Computed values

crystal, case, theory, remark, Bader charge on Ge in the ground state [e], "QTAIM charge of Ge in the presence of the core hole, including the hole's charge [e]"
"Ge(100)-(2×1), with one H on each dimer atom", "surface Ge atom (bonded to H and 2 Ge, and to Ga of the adsorbate; 0.2 Å above the adsorbate-free surface's top heavy atom) beside reacted GaMe3 (split into C2H6Ga (on Ge) and CH3 (on Ge)), coverage 0.78 per nm²", r²SCAN on r²SCAN+rVV10 geometries, other products may be lower, 0.14, -0.09